First-principles data

Crystal & Space group & System & Theory & Result \\
\hline
Pd$_5$Zn$_5$Sb & #156 & spin-orbit: if heavy & the Boltzmann equation for a metal (on r2SCAN's electron-phonon coupling, with PBEsol's spin-orbit correction) & phonon-limited electrical resistivity at 300 K (r2SCAN, including any spin-orbit correction) 15.73 uOhm cm; phonon-limited resistivity at 300 K along the most conductive direction (r2SCAN, with any spin-orbit correction) 13.86 uOhm cm; r2SCAN electrical resistivity anisotropy ratio (max/min, including any SOC correction) 1.56; electron MFP at 300 K (r²SCAN, incl. SOC correction if any) 11.0 nm; Drude scattering time τ at 300 K 12.0 fs; r2SCAN square-wire resistivity ρ (w = 8 nm, T = 300 K, any SOC correction included) 26.9 uOhm cm \\
TiTaTc$_2$ & #225 & spin-orbit: if heavy & the Boltzmann equation for a metal (on r2SCAN's electron-phonon coupling, with PBEsol's spin-orbit correction) & phonon-limited electrical resistivity at 300 K (r2SCAN, including any spin-orbit correction) 9.98 uOhm cm; phonon-limited resistivity at 300 K along the most conductive direction (r2SCAN, with any spin-orbit correction) 9.98 uOhm cm; r2SCAN electrical resistivity anisotropy ratio (max/min, including any SOC correction) 1.00; electron MFP at 300 K (r²SCAN, incl. SOC correction if any) 9.8 nm; τ$_{Drude}$ (300 K, r2SCAN, SOC-corrected where applicable) 12.6 fs; r2SCAN square-wire resistivity ρ (w = 8 nm, T = 300 K, any SOC correction included) 20.8 uOhm cm \\
Mg$_2$Cu$_3$Zn & #166 & spin-orbit: if heavy & phonons alone in r2SCAN, at 300 K & phonon-limited electrical resistivity at 300 K (r2SCAN, including any spin-orbit correction) 4.85 uOhm cm; electron MFP at 300 K (r²SCAN, incl. SOC correction if any) 19.5 nm \\
TiNbSi$_2$Te$_2$ & #99 & spin-orbit: if heavy & the Boltzmann equation for a metal (on r2SCAN's electron-phonon coupling, with PBEsol's spin-orbit correction) & phonon-limited electrical resistivity at 300 K (r2SCAN, including any spin-orbit correction) 31.69 uOhm cm; phonon-limited resistivity at 300 K along the most conductive direction (r2SCAN, with any spin-orbit correction) 21.72 uOhm cm; r2SCAN electrical resistivity anisotropy ratio (max/min, including any SOC correction) 17.66; electron MFP at 300 K (r²SCAN, incl. SOC correction if any) 7.9 nm; τ$_{Drude}$ (300 K, r2SCAN, SOC-corrected where applicable) 16.9 fs; r2SCAN square-wire resistivity ρ (w = 8 nm, T = 300 K, any SOC correction included) 39.0 uOhm cm \\
α-ZrSi & - & spin-orbit: if heavy & phonons alone in r2SCAN, at 300 K & phonon-limited electrical resistivity at 300 K (r2SCAN, including any spin-orbit correction) 19.72 uOhm cm; electron MFP at 300 K (r²SCAN, incl. SOC correction if any) 17.1 nm \\
Sc$_4$As$_3$Se & #221 & spin-orbit: if heavy & phonons alone in r2SCAN, at 300 K & phonon-limited electrical resistivity at 300 K (r2SCAN, including any spin-orbit correction) 18.18 uOhm cm; electron MFP at 300 K (r²SCAN, incl. SOC correction if any) 13.7 nm \\
Sc$_2$Si$_2$Se & #187 & spin-orbit: if heavy & phonons alone in r2SCAN, at 300 K & phonon-limited electrical resistivity at 300 K (r2SCAN, including any spin-orbit correction) 19.97 uOhm cm; electron MFP at 300 K (r²SCAN, incl. SOC correction if any) 11.2 nm \\
ScSiB & #187 & spin-orbit: if heavy & phonons alone in r2SCAN, at 300 K & phonon-limited electrical resistivity at 300 K (r2SCAN, including any spin-orbit correction) 20.13 uOhm cm; electron MFP at 300 K (r²SCAN, incl. SOC correction if any) 19.0 nm \\
Na$_4$ScAs & #139 & spin-orbit: if heavy & phonons alone in r2SCAN, at 300 K & phonon-limited electrical resistivity at 300 K (r2SCAN, including any spin-orbit correction) 11.31 uOhm cm; electron MFP at 300 K (r²SCAN, incl. SOC correction if any) 20.6 nm \\
Ta3Re & Immm & spin-orbit: if heavy & the Boltzmann equation for a metal (on r2SCAN's electron-phonon coupling, with PBEsol's spin-orbit correction) & phonon-limited electrical resistivity at 300 K (r2SCAN, including any spin-orbit correction) 10.85 uOhm cm; phonon-limited resistivity at 300 K along the most conductive direction (r2SCAN, with any spin-orbit correction) 9.08 uOhm cm; r2SCAN electrical resistivity anisotropy ratio (max/min, including any SOC correction) 1.74; electron MFP at 300 K (r²SCAN, incl. SOC correction if any) 9.7 nm; τ$_{Drude}$ (300 K, r2SCAN, SOC-corrected where applicable) 12.9 fs; r2SCAN square-wire resistivity ρ (w = 8 nm, T = 300 K, any SOC correction included) 18.2 uOhm cm \\
In3Te4 & R-3m & spin-orbit: if heavy & the Boltzmann equation for a metal (on r2SCAN's electron-phonon coupling, with PBEsol's spin-orbit correction) & phonon-limited electrical resistivity at 300 K (r2SCAN, including any spin-orbit correction) 97.03 uOhm cm; phonon-limited resistivity at 300 K along the most conductive direction (r2SCAN, with any spin-orbit correction) 69.79 uOhm cm; r2SCAN electrical resistivity anisotropy ratio (max/min, including any SOC correction) 6.34; electron MFP at 300 K (r²SCAN, incl. SOC correction if any) 4.5 nm; τ$_{Drude}$ (300 K, r2SCAN, SOC-corrected where applicable) 5.4 fs; r2SCAN square-wire resistivity ρ (w = 8 nm, T = 300 K, any SOC correction included) 97.8 uOhm cm \\
HfZrOs2 & P4/mmm & spin-orbit: if heavy & the Boltzmann equation for a metal (on r2SCAN's electron-phonon coupling, with PBEsol's spin-orbit correction) & phonon-limited electrical resistivity at 300 K (r2SCAN, including any spin-orbit correction) 4.90 uOhm cm; phonon-limited resistivity at 300 K along the most conductive direction (r2SCAN, with any spin-orbit correction) 4.76 uOhm cm; r2SCAN electrical resistivity anisotropy ratio (max/min, including any SOC correction) 1.04; electron MFP at 300 K (r²SCAN, incl. SOC correction if any) 61.8 nm; Drude scattering time τ at 300 K 60.3 fs; r2SCAN square-wire resistivity ρ (w = 8 nm, T = 300 K, any SOC correction included) 34.4 uOhm cm \\
Zr$_4$C$_3$ & #12 & spin-orbit: if heavy & phonons alone in r2SCAN, at 300 K & phonon-limited electrical resistivity at 300 K (r2SCAN, including any spin-orbit correction) 23.22 uOhm cm; electron MFP at 300 K (r²SCAN, incl. SOC correction if any) 8.4 nm \\
ScZrN$_2$ & #123 & spin-orbit: if heavy & phonons alone in r2SCAN, at 300 K & phonon-limited electrical resistivity at 300 K (r2SCAN, including any spin-orbit correction) 17.65 uOhm cm; electron MFP at 300 K (r²SCAN, incl. SOC correction if any) 8.5 nm \\
LiTi$_4$N$_4$ & #139 & spin-orbit: if heavy & phonons alone in r2SCAN, at 300 K & phonon-limited electrical resistivity at 300 K (r2SCAN, including any spin-orbit correction) 29.29 uOhm cm; electron MFP at 300 K (r²SCAN, incl. SOC correction if any) 3.6 nm \\
Cu$_3$BS$_4$ & #121 & spin-orbit: if heavy & phonons alone in r2SCAN, at 300 K & phonon-limited electrical resistivity at 300 K (r2SCAN, including any spin-orbit correction) 31.70 uOhm cm; electron MFP at 300 K (r²SCAN, incl. SOC correction if any) 7.6 nm \\